TlMgCl3 (space group R-3) by r2SCAN+rVV10 -> density ρ 4.10 g cm⁻³, E_hull (compound itself excluded from the hull) 58 meV atom⁻¹, cohesive energy (E_coh) 3.41 eV per atom
RbCu2Si (space group P63/mmc, #194) by r2SCAN+rVV10 -> density ρ 4.44 g cm⁻³, E_hull (compound itself excluded from the hull) 49 meV atom⁻¹, cohesive energy (E_coh) 3.52 eV per atom, DOS(EF) 0.46 per eV per atom
Rh6Ir4Pt (space group C2/m, #12) by DFT (r2SCAN) -> density ρ 17.01 g cm⁻³, E_hull (compound itself excluded from the hull) 8 meV atom⁻¹, cohesive energy (E_coh) 6.10 eV per atom, DOS(EF) 1.09 per eV per atom
CeRh6Si4 (space group P-6m2, #187) by DFT (r2SCAN) -> density ρ 9.05 g cm⁻³, E_hull (compound itself excluded from the hull) -44 meV atom⁻¹, cohesive energy (E_coh) 6.06 eV per atom, DOS(EF) 0.37 per eV per atom